DFT results

r²SCAN gives N migration by the interstitial mechanism in TiSi2 (Cmcm) (remark: not checked against measurements; an unconverged hop may be higher) a migration energy Em within the (010) plane excluding ZPE of 1.12 eV and a ZPE-corrected diffusion barrier in the (010) plane of 1.09 eV.